Calculated properties

[PET-OMat-S (machine-learned potential)] BaMnPbBi (Imm2) (remark: doubtful: it relaxed to a cell whose proportions differ from the given one's by over 8%): Voigt–Reuss–Hill shear modulus = 12.93 GPa, modulus of elasticity (Hill average) = 33.92 GPa, VRH Poisson's ratio = 0.311, speed of sound (longitudinal, polycrystalline) = 2.500 km/s, isotropic aggregate VS = 1.308 km/s, ΘD (elastic) = 135.2 K
[SevenNet-l3i5 (machine-learned potential)] RuPtCu2Al8 (C2), +0.5% biaxial strain in the (001) plane: mean atomic volume = 16 Å³ per atom
[MACE-MPA-0+D3(BJ) (machine-learned potential)] Bi3SbS6, two-dimensional crystal: ΔHf = -0.4 eV per atom
[GGA-PBE] WMoSe4, sheet, -2.4% biaxial strain in its plane: conduction band minimum below the vacuum level = 3.6 eV